First-principles data

trigonal Br6 Li1 Rb2 Rh1 in P-3m1
functional: DFT-PBEsol
effective mass of electrons: 0.99 m_0

cubic zirconia in Fm-3m, at a pressure of 2.5 GPa
functional: DFT-PBE
effective mass of electrons: 0.81 m_0

tetragonal ordered SrHf0.5Ti0.5O3 in P4/mmm, under uniaxial strain of +1% in the [100] direction, other dimensions fixed
functional: GLLB-SC
effective mass of electrons: 0.90 m_0

trigonal ordered In0.25Ga0.75Se0.75S0.25 in P3m1, under biaxial strain of -1% in the (0001) plane
functional: DFT (LDA)
effective mass of electrons: 0.13 m_0

Ni3TeO6 in R3, +1% biaxial strain in the (0001) plane
functional: DFT-PBEsol
remark: doubtful: the gap is so narrow that the bands may be inverted
effective mass of electrons: 0.40 m_0

orthorhombic silica in Fddd, under biaxial strain of +1% in the (001) plane
functional: DFT-r2SCAN
effective mass of electrons: 0.52 m_0
measured: SiO2 (amorphous): electron mass = 0.5 m_e (film, tunnelling effective mass, thermally grown thin oxide, Fowler-Nordheim tunnelling)

monoclinic Ca4 O8 Pb1 Sn1 in P2/m
functional: mBJ
effective mass of electrons: 0.74 m_0

LiNbO3-type lithium tantalate, -0.75% uniaxial strain parallel to [11-20]
functional: DFT-r2SCAN
effective mass of electrons: 1.10 m_0

SnCSi2O8 in C2, at 4 GPa
functional: DFT (LDA)
effective mass of electrons: 0.60 m_0

trigonal ordered SnS0.5Se1.5 in P-3m1
functional: DFT (LDA)
effective mass of electrons: 0.32 m_0

Ga2AlBN4 in Pm
functional: DFT-PBE
effective mass of electrons: 0.35 m_0

CdZnSe2 in P3m1, +1% uniaxial strain along [0001]
functional: DFT-PBEsol
effective mass of electrons: 0.07 m_0